| formula | space group | functional | remark | heat of formation [eV per atom] |
|---|---|---|---|---|
| Mg2Sc2Pt3 | R-3m | MS1 | doubtful: it includes the strain energy of another functional's geometry | -1.0 |
| tetragonal MoWNi₆Ga₄ | I4/mmm, tetragonal | DFT (PBEsol) | - | -0.3 |